How well do first-principles methods describe Ca3Hg (Pnma)?

### Formation energy
| source | value | notes |
|---|---|---|
| GGA-PBE | -0.313 eV/atom | calculated |
| r²SCAN | -0.347 eV/atom | calculated |
| r2SCAN+rVV10 | -0.342 eV/atom | calculated |
| expt. | -118 kJ/mol, or -0.307 eV/atom | formation enthalpy, 298 K, Knudsen effusion mass spectrometry |